First-principles data

We ran r2SCAN meta-GGA on the (110) surface plane of tetragonal Sr₂SnO₄ (space group No. 138) (Sr₂SnO₄-terminated, with O beneath, from the bulk band edges) and found that its ionisation energy is 4.97 eV.
We ran HSE06 hybrid DFT on the (100) surface of VWO4 (space group I41md) (ending in O over VWO2, from the bulk band edges) and found that its ionisation energy is 5.34 eV.
We ran r²SCAN with HSE06 band edges on O vacancy in rock-salt BaO (space group Fm-3m) (in the growth that favours it most) (remark: further charges may be stable) and found that its formation energy (charge +2, Fermi level at VBM) is -4.85 eV and its formation energy (charge +1, Fermi level at VBM) is -2.55 eV.
When the La(Zr)-Mg(Zr) associate in monoclinic ZrO₂ is calculated with r2SCAN meta-GGA, the binding energy Eb (La(Zr) (q = -1) + Mg(Zr) (q = -2) → (La(Zr)–Mg(Zr)) (q = -3), energy released on pairing) is -0.09 eV.
We ran r²SCAN+rVV10 on a random solid solution of Mo(S₀.₈₇₂O₀.₁₂₈)₂ (space group No. 160) and found that its formation energy is -1.10 eV atom⁻¹.
We ran r2SCAN meta-GGA on the (113) surface of LaFeAsO (space group P4/nmm) (ending in Fe2As1.5 (out of Fe2As2) over La, from the bulk band edges) and found that its ionisation energy is 3.73 eV.
When the (111̄) surface plane of monoclinic Ba₃Er₂Cu₂PtO₁₀ (space group No. 12) (O-terminated, with BaCu beneath, from the bulk band edges) is calculated with r2SCAN meta-GGA (remark: 4f levels left out), the electron affinity (EA) is 2.68 eV.
When the (101̄) surface plane of monoclinic Sc₆C₂NS₃ (space group No. 12) (terminated by 3 Sc, with C₂NS₃ beneath) is calculated with r2SCAN meta-GGA, the directionally averaged tensile surface stress is 2.4 N/m.
We ran HSE06 hybrid DFT on interstitial H in Sr3AlSb3 (space group Cmce) and found that its (+/−) transition level above the valence band is 0.74 eV and its (+/−) transition level below the conduction band is 0.28 eV.
When epsilon-Bi2O3 (space group Pccn) is calculated with r²SCAN with HSE06 band edges, the Fermi-level limit for hole doping measured upward from the top of the valence band is 1.21 eV and the n-type pinning energy below the conduction band minimum is 0.55 eV.
We ran r2SCAN meta-GGA on the (010) surface plane of orthorhombic Gd₄GeO₈ (space group No. 62) (terminated by a half-occupied layer of O, with a half-occupied layer of Gd, a half-occupied layer of Gd, a half-occupied layer of O and O beneath, from the bulk band edges) and found that its ionisation energy is 4.85 eV.
We ran r2SCAN meta-GGA on the (110) surface of B20 MnSi (space group P213) (ending in Si over MnSi) and found that its specific surface energy is 1.83 J m-2.
When In(Cd) in monoclinic ordered Cd₀.₅Zn₀.₅Se (space group No. 8) (on the 2a site, fractional coordinates 0, 0, 0) is calculated with HSE06 hybrid DFT, the (+/0) donor level above the valence band is 1.83 eV and the (+/0) donor level below the conduction band is 0.02 eV.
When the (111) surface plane of orthorhombic VAs (space group No. 63) (terminated by a half-occupied layer of V, with As beneath) is calculated with r2SCAN meta-GGA, the work function Φ is 4.79 eV.
We ran r2SCAN meta-GGA on the (110) surface of chalcopyrite CdSiAs2 (space group I-42d) (ending in As over CdSi) and found that its change in distance of the outermost As atoms from the slab midplane on relaxation is 0.36 angstrom.
When Ba7Ir6O19 (space group C2/m) is calculated with r2SCAN meta-GGA, the shortest Ir–O bond length is 1.99 angstrom and the shortest Ba–O bond length is 2.61 angstrom.
When the (001) surface of Hg2Cd2ZnTe5 (space group I-4m2) (ending in half a plane of Hg over Te and Cd, from the bulk band edges) is calculated with r²SCAN+rVV10, the ionisation energy is 5.03 eV.
When the Mg(C)-O(C) associate in cubic C (space group No. 227) is calculated with HSE06 hybrid DFT (remark: shallow levels aren't counted), the most positive stable net charge is 2 e and the most negative stable charge state is -2 e.
When the (011) surface plane of monoclinic ZnSeO₄·H₂O (space group No. 15) (terminated by O (out of 3 O), with 2 O (out of 3 O) and SeH beneath) is calculated with r2SCAN meta-GGA, the specific surface energy is 0.38 J m-2.
When the (101̄0) surface plane of trigonal ordered ScMg₀.₅Zn₁.₅ (space group No. 164) (terminated by a half-occupied layer of MgZn, with ScZn beneath) is calculated with r2SCAN meta-GGA, the directionally averaged tensile surface stress is 1.1 N/m.
When Hᵢ in rhombohedral ordered Hg₀.₅Cd₀.₅O (space group No. 166) is calculated with r²SCAN with HSE06 band edges, the (+/0) donor level above the valence band is 1.85 eV and the (+/0) donor level below the conduction band is 0.06 eV.
We ran r²SCAN+rVV10 with HSE06 band edges on N(Te) in tetragonal BaTe₃ (space group No. 113) (4e (0.2, 0.7, 0.5)) and found that its number of unpaired spins in charge state +1 is 0.00, its number of unpaired spins in charge state 0 is 1 and its number of unpaired spins in charge state -1 is 0.00.
When V(N) (q = 0) in rock-salt YN (space group No. 225) (nitrogen chemical potential at its upper limit) is calculated with r2SCAN meta-GGA, the E_f (unrelaxed) is 3.95 eV.
When the As(Si)-Fᵢ associate in zinc-blende Si₀.₅Ge₀.₅ (chemically ordered alloy) is calculated with HSE06 hybrid DFT (remark: As_Si–F_i(+2) can rearrange into a lower defect; F_i(+1) can rearrange into a lower defect; F_i can rearrange into a lower defect), the binding energy Eb (EF at the VBM, energy released on pairing) is -0.32 eV.